DFT results

Formula, Symmetry, Case, Method, Remark, Result
Hf2S, #194, -1.2% biaxial strain in the (10-10) plane, DFT (LDA), -, strain energy per atom 4.456 meV/atom; ⟨σ_∥⟩ (tension positive) -3.313 GPa
GaBAs2, #160, -, DFT-PBEsol, -, cell volume per atom 18.0 Å³ per atom
Ag2HgSnS4, #121, -, vdW-DF3-opt1, -, formation energy per atom -0.29 eV atom⁻¹
KNaI2Cl4, #2, -, DFT-PBEsol, -, shear modulus (VRH average) 3.85 GPa; isotropic Young's modulus in the Voigt–Reuss–Hill (VRH) scheme 10.22 GPa; highest Γ-point phonon frequency of the simulation cell 262.7 1/cm; alloy formation enthalpy from the C2/c parent compounds KICl2 and NaICl2 3.033 meV/atom; polycrystalline Poisson's ratio ν (Hill average) 0.328; longitudinal sound speed in the polycrystalline material 2.302 km s⁻¹
ordered Sn0.5Ge0.25Si0.25, #24, -, MS1, doubtful: it includes the strain energy of another functional's geometry, formation energy per atom 0.12 eV atom⁻¹
Ti6InBi, P-6m2, -, DFT-r2SCAN, -, lowest ω_opt(Γ) (< 0 if imaginary) 68.95 1/cm
TiNbO4, I-4m2, -, DFT-r2SCAN, -, lowest ω_opt(Γ) (< 0 if imaginary) 89.84 1/cm
NaGaSe2, #122, -, TM, -, cell volume per atom 25.4 Å³ per atom